First-principles data

With DFT (r2SCAN), we obtain for the (100) surface plane of orthorhombic SnPdAg2 (Pmmn, no. 59) (7.0 Å film) a mean distance to the nearest neighbour of 2.794 Å, a distance between the film's outermost nuclei of 4.891 Å and a shortest distance between two atoms of 2.705 Å. Calculations on the (11-20) surface plane of trigonal Ni2Pd (P-3m1, no. 164) (6.5 Å film) with DFT-PBEsol yield a mean distance to the nearest neighbour of 2.405 Å, a distance between the film's outermost nuclei of 5.411 Å and a shortest distance between two atoms of 2.336 Å.